Computed values

Mg4Pd2Ga5 [P2/m] by r2SCAN meta-GGA → bulk elastic modulus 69 GPa
GaZn2O2N [Cmc21] by r2SCAN meta-GGA → bulk elastic modulus 160 GPa
Ru3NiP8 [P2/m] by r2SCAN meta-GGA → bulk elastic modulus 183 GPa
ScRb2Si4O10F [I4/m] by r2SCAN meta-GGA → bulk elastic modulus 82 GPa